Q: What does r2SCAN give for an In atom (bonded to 6 O; 3.57 Å from the defect) at an O vacancy holding one H (charge +1; as H on metal; the missing O was bonded to 3 In and 1 Ga; nearest metals Ga at 1.9 Å, In at 2.2 Å, In at 2.4 Å, In at 2.6 Å and Zn at 3.3 Å) in low-density amorphous InGaZnO4 (5.53 g/cm³) (remark: such values missed their lab check, which had only other elements; a learned potential made the glass; includes a lasting rearrangement of the glass)?
A: The quadrupole coupling C_Q of ¹¹⁵In is -115 MHz and the field-gradient asymmetry η is 0.57.